Computed values

According to DFT (LDA), Sb in dilute solid solution in cubic Cu24Al7Sb (Pm-3m) has a solution energy E_sol of the solute of 0.87 eV, a dopant solution energy at the solubility limit of 0.87 eV, a volume change per dopant atom of 8.1 Å3 and a solute-vacancy binding energy of 0.35 eV.